Simulation summary

| crystal | case | functional | remark | result |
|---|---|---|---|---|
| CH2NH* dissociation into CH2* and NH* on the Al/Sc-terminated Al3Sc(111) surface | - | harmonic transition-state theory on RPBE//rev-vdW-DF2 | - | log10 of the rate constant of the forward reaction in s⁻¹ at 200 °C 2.6; log10 of the rate constant of the forward reaction in s⁻¹ at 300 °C 4.5; log10 of the rate constant of the forward reaction in s⁻¹ at 400 °C 5.9; log10 of the site-normalized backward rate constant in s⁻¹ at unit coverages, 300 °C -4.9; log10 of the reactive sticking probability at 300 °C -2.0 |
| a-InGaZnO (In:Ga:Zn = 1:4:1) | Ga atom (neighbours O at 1.78, 1.85 and 1.85 Å; nearest metal In at 3.01 Å; 1.67 Å from the defect) at an O vacancy (charge +1; the missing O was bonded to 1 In, 1 Ga and 1 Zn; nearest metals Ga at 1.7 Å, In at 2.0 Å, Zn at 2.5 Å, Ga at 3.2 Å and Ga at 3.5 Å) | LAK on r2SCAN geometries | not checked against measurements; a learned potential made the glass; the isotropic part lacks core polarization; this form is never the stable one in HSE06 | isotropic average Tr(A)/3 of the ⁶⁹Ga hyperfine tensor 750 MHz; smallest-magnitude principal component of the ⁶⁹Ga HFC tensor 693 MHz; intermediate-magnitude ⁶⁹Ga A-tensor principal component 697 MHz; largest-magnitude principal component of the gallium-69 hyperfine interaction 859 MHz |
| borophosphosilicate glass with three B and two P to 14 Si (modelled as Si28B6P4O75) | reaction P=O + H2O → P(OH)-OH of one molecule with one P=O bond, at one 1.45 Å bond picked as typical, with the attacked P bonded to O at 1.45, O at 1.57, O at 1.57 and O at 1.58 Å, and the double bond's O to P at 1.45 Å, the 2nd of 2 such, at the transition state | r2SCAN+rVV10 | the glass is a bond-switching model | net atomic charge on the attacked P (Bader) 3.72 e; atoms-in-molecules (AIM) charge of the double bond's oxygen -1.41 e; AIM charge on the oxygen atom from the reactant molecule -1.25 e; Bader charge q(H) of the transferred atom 0.64 e |
| interstitial hydrogen in an amorphous HfO2 stack between TaN(001) electrodes | embedded 3.2 Å in the electrode at interface 1, 8.0×10¹³ cm⁻² | r²SCAN | one site in one model; includes a wider rearrangement of the stack; only its sign was checked against measurements | electron Schottky barrier shift (positive if the effective work function rises) -0.02 eV |
| reaction of [MoO3(O2)]²⁻ with H2O2 in water to give [MoO2(O2)2]²⁻ and H2O | ligand, in any protonation state: peroxide | ωB97M-V/SMD//B3LYP-D4 with 12 explicit outer waters | not checked against measurements, and ωB97M-V/SMD's mean absolute error on binding constants is 1.8 log units | logarithmic equilibrium constant log K at 25 °C 5.4; ΔrG° at 25 °C -30.8 kJ/mol |
| amorphous gallium-zinc oxide (1:2 Ga:Zn) | O atom (bonded to 1 Ga and 3 Zn at 1.89 to 2.06 Å), defect-free, melt-quenched sample 1 | LAK on r2SCAN geometries | such values missed their lab check; a learned potential made the glass | oxygen-17 quadrupolar coupling C_Q -2.46 MHz |
| the product complex of the gas-phase ligand exchange MoO2Cl2 + Al(CH3)3 → MoO2(CH3)Cl + Al(CH3)2Cl | singlet | PBE0-D3(BJ)//ωB97X-D3(BJ) | not checked against measurements | H(298 K) − ΣH(free reactants, 298 K) -146.7 kJ/mol |
| gas-phase dissociative ionization e⁻ + WCp(CO)2(NO) → W(CO)2(NO)⁺ + Cp + 2 e⁻ | - | PBE0-D3(BJ)//ωB97X-D3(BJ) | not checked against measurements | minimum energy thermochemically required for the reaction at 0 K 12.60 eV |